Calculated properties

formula; space group; theory; ΔHf [eV/atom]
Ge5Sn3C6; Cm, monoclinic; r2SCAN; 0.7